First-principles data

| compound | symmetry | case | theory | remark | result |
|---|---|---|---|---|---|
| amorphous Ga-Zn oxide (Ga:Zn = 1:1) | - | Zn atom (bonded to 4 O; 3.67 Å from the defect) at interstitial H (charge -1; as H on metal; nearest metals Zn at 1.7 Å, Zn at 1.7 Å, Zn at 3.2 Å, Ga at 3.3 Å and Ga at 3.3 Å) | HSE06 on r²SCAN geometries | such values missed their lab check; a learned potential made the glass; usually not the lowest form at this charge; the sign means little, as η is near 1 | ⁶⁷Zn quadrupolar coupling constant C_Q -18.7 MHz |
| diamond cubic Si | Fd-3m | Bi-vacancy complex (VSi–BiSi), charge -1, spin 1, about C3v symmetry, nucleus: Bi with 3 Si at 2.71 Å, part of the defect, 3.27 Å from the atom with the most spin | PBEsol on HSE06 geometries | - | site spin magnetisation (Voronoi-cell integration) 0.027 electrons |
| loss of one H atom from adsorbed HCHO to the Ru(0001) surface, leaving HCO* and H*, at a PF3 precoverage of 2.9 per nm² | - | 1.02 nm² surface supercell | r²SCAN+rVV10//rev-vdW-DF2 | the same calculation in rev-vdW-DF2 missed its lab check on clean surfaces' barriers | forward barrier Ea,fwd, referenced to the adsorbed reactant 0.15 eV; reverse Ea relative to isolated adsorbed products 0.54 eV; coverage-induced shift of the transition-state energy from its clean-surface value, both relative to the gas phase 0.01 eV |
| inward diffusion of H at the Ni-terminated δ-Ni2Si(100) surface | - | axes b < a < c, the most weakly bound atom of an adsorbed layer of 9.6 H atoms/nm² (5 per cell), with the others left on the surface, from its most stable site on the surface to that up to 2.15 Å deep | rev-vdW-DF2 | not checked against measurements; metastable, as a structure with two adatoms bonded lies lower | zero-point-exclusive overall barrier height 1.22 eV; ΔE_ZPE (transition state minus initial state) -0.02 eV; kinetic prefactor (300 °C) 8e+12 s⁻¹ |
| unsupported 6-cation-layer slab model of the rutile (P42/mnm) TiO2 (110) surface | - | (2×1) surface supercell, unpassivated, 2 Ga_Ti + 1 V_O per 38 Å², dopants in the top cation layer | r²SCAN+rVV10 | not checked against measurements | solution energy (taking up β-Ga2O3 and giving off rutile TiO2) 0.644 eV per Ga; doping-induced change in the vacuum level difference (dopant-side surface minus opposite surface) -0.34 eV |
| amorphous In-Ga-Zn oxide (In:Ga:Zn = 4:1:1) | - | H atom (neighbours Ga at 1.57 Å (which has 3 O), In at 1.99 Å (5 O); nearest O at 2.24 and 2.51 Å) at an O vacancy with one H 3.5 Å away (charge -1; as H on metal; the missing O was bonded to 2 In and 1 Ga; the metals nearest to the vacant site are In at 1.7 Å, In at 1.8 Å, In at 2.1 Å, In at 3.0 Å and In at 3.6 Å) | HSE06 on r²SCAN geometries | such values missed their lab check, which had only other elements; a learned potential made the glass; it may ionize in a larger cell; metals trap two of the electrons, and in HSE06 such forms are almost never as stable as charge +1 | ²H quadrupolar coupling constant (C_Q) 0.096 MHz; asymmetry parameter η of the electric field gradient tensor 0.09 |
| clean Mo(110) | - | surface Mo atom (bonded to H and 10 Mo, and to Si of the adsorbate; level with the adsorbate-free surface's top heavy atom; one of 3 alike) beside intact adsorbed SiH3Cl, 0.89 nm⁻² coverage | RPBE ΔSCF on r²SCAN+rVV10 geometries | its lab check passed, but had no case like this; at best metastable, as a reacted form is lower | Mo 3d5/2 BE (vs. EF, one-point calibration to experiment) 227.65 eV; Mo 3d5/2 BE shift from the substrate signal -0.25 eV |
| α-Al2O3 | R-3c | vanadium substituting for Al, total spin moment of 1 μB in the +1 charge state and 2 μB in the 0 charge state | HISS + one-dimensional multiphonon theory with HSE06 coupling | from an extrapolated curve; depends on where the coupling is taken; such values missed their lab check badly, and real capture can be far faster | hole capture cross section by direct multiphonon emission at 300 K for the defect in charge state 0 1.7e-19 cm² |
| SiO2 on Si(001) (model 3) | - | O atom (bonded to 2 Si at 1.60 to 1.63 Å with an angle of 154°; 4.2 Å from the defect's centre; 0.3 Å into the amorphous SiO2 from the interface) at a Si vacancy with added 3 H (charge -1; 3.3 Å into the Si from the interface) in a stack | HSE06 | one small model of the interface | ground-state intrinsic atomic orbital charge q_IAO of O -0.91 e |
| Cl-passivated Ge(110) | - | reaction Ge2H6(g) + Cl* → GeH3* + GeH3Cl(g) (exchange with a surface group; the two bonds swap partners) at a surface Ge atom, surface cell area 1.36 nm² | rev-vdW-DF2//r²SCAN+rVV10 | not checked against measurements; includes the strain of a crowded layer | adsorption energy before reaction, E(adsorbed) − E(separated) -0.36 eV; energy change from the separated reactants to the separated products, at the energetically preferred site found -0.56 eV |
| ZrSiO4 | I41/amd | Al on Si's site next to a vacancy of O, charge 0, spin 1/2, about Cs symmetry, nucleus: Al with 3 O at 1.71 to 1.72 Å, part of the defect and with the most spin | PBEsol on HSE06 geometries | the isotropic part lacks core polarization | isotropic ²⁷Al HFCC 285 MHz; ²⁷Al anisotropic hyperfine constant b (A∥ = a + 2b) 23.7 MHz |
| a-HfO2 (6.7 OH/nm²) | - | surface O atom (bonded to 2 Hf, and to N of the adsorbate; 2.2 Å below the adsorbate-free surface's top heavy atom) beside intact adsorbed NH, 0.84 nm⁻² coverage | r²SCAN on r²SCAN+rVV10 geometries | one small patch, and a learned potential made the glass; a bond of the surface opens | Bader effective charge of oxygen in the ground state -0.88 e; Bader charge on core-ionised O, counting the hole's positive charge -0.53 e |